First-principles data

Crystal & Symmetry & Functional & Remark & Formation energy from the elements [eV per atom] \\
\hline
La₂SiO₅ & P2₁/c & r2SCAN+D3(BJ)-ATM & doubtful: it includes the strain energy of another functional's geometry & -3.6 \\